{"formula": "reaction Ni(tmeda)Cl2* + H* → Ni(tmeda)Cl* + HCl* on Al-terminated Ni2Al3(10-11)", "case": "tmeda: tetramethylethylenediamine", "xc": "rev-vdW-DF2", "remark": "this method missed its lab check; the path may rise further; only an estimate, as no saddle converged", "activation barrier from the separately adsorbed reactants [eV]": 2.99}
{"formula": "reaction of adsorbed Mo(acac) with adsorbed H to give adsorbed Mo and adsorbed Hacac on Mo(111)", "case": "Hacac: acetylacetone (enol), acac: acetylacetonate", "xc": "r2SCAN+rVV10//rev-vdW-DF2", "remark": "the same calculation in rev-vdW-DF2 missed its lab check; the saddle is only one stage's, and another may be higher; DFT didn't follow the whole path", "activation barrier from the separately adsorbed reactants [eV]": 2.41}
{"formula": "step HCl* + O* → OH* + Cl* on Ru(0001) with a preadsorbed O coverage of 9.8 nm⁻²", "case": "1.02 nm² of surface per periodic cell", "xc": "r2SCAN+rVV10//rev-vdW-DF2", "remark": "the same calculation in rev-vdW-DF2 missed its lab check on clean surfaces' barriers", "activation barrier from the separately adsorbed reactants [eV]": 0.06, "reverse activation barrier from the separately adsorbed products [eV]": 0.94}
{"formula": "reaction CHCCCHO* + O* → CHCCCO* + OH* on the Ir(100) surface", "xc": "optB88-vdW//rev-vdW-DF2", "remark": "the same calculation in rev-vdW-DF2 missed its lab check", "activation barrier from the separately adsorbed reactants [eV]": 1.12}
{"formula": "reaction Rh(EtCp)(cod)* + O* → Rh(cyclo[C(CHCH3)CHCHCHCH])(cod)* + OH* on Rh(211) precovered with 7.9 O per nm²", "case": "1.78 nm² cell, cod: 1,5-cyclooctadiene", "xc": "rev-vdW-DF2", "remark": "this method missed its lab check on clean surfaces' barriers; the layer rearranges into a higher form than its reference, and a lower one may exist", "activation barrier from the separately adsorbed reactants [eV]": 1.39}
{"formula": "the reaction AlH(CH3)2Cl* + Cu* → Al(CH3)2Cl* + CuH* on Al/Cu-terminated η2-CuAl(001) (axes b < c < a)", "xc": "rev-vdW-DF2", "remark": "this method missed its lab check; the saddle is only one stage's, and another may be higher; DFT didn't follow the whole path", "activation barrier from the separately adsorbed reactants [eV]": 0.52}
{"formula": "the reaction ScI3* + H* → ScI2* + HI* on Al/Sc-terminated Al3Sc(111) precovered with 10.3 H per nm²", "case": "1.16 nm² cell", "xc": "rev-vdW-DF2", "remark": "this method missed its lab check on clean surfaces' barriers; the path's real top is probably higher; only an estimate, as no saddle converged", "activation barrier from the separately adsorbed reactants [eV]": 2.39}
{"formula": "elementary step Al(CH3CH(CH2)CH3)3* + RuCl4* → Al(CH3CH(CH2)CH3)3Cl* + RuCl3* over RuAl(100) with Al termination", "xc": "RPBE//rev-vdW-DF2", "remark": "a lower minimum lies just before the saddle; further bonds break past the saddle", "activation barrier from the separately adsorbed reactants [eV]": 0.67}
{"formula": "reaction CCHCH2CHCCHCH2CO* + O* → CCHCH2CHCCHCHCO* + OH* on the Pt(111) surface", "xc": "r2SCAN+rVV10//rev-vdW-DF2", "remark": "the same calculation in rev-vdW-DF2 missed its lab check", "activation barrier from the separately adsorbed reactants [eV]": 1.43}
{"formula": "the reaction MoCl5* + SiI3* → MoCl4* + SiClI3* on Si-terminated hexagonal MoSi2(10-11)", "xc": "optB88-vdW//rev-vdW-DF2", "remark": "the same calculation in rev-vdW-DF2 missed its lab check; the surface itself rearranges; an adsorbate has partly split; the path may rise further; a much lower path may exist; only an estimate, as no saddle converged", "activation barrier from the separately adsorbed reactants [eV]": 1.52}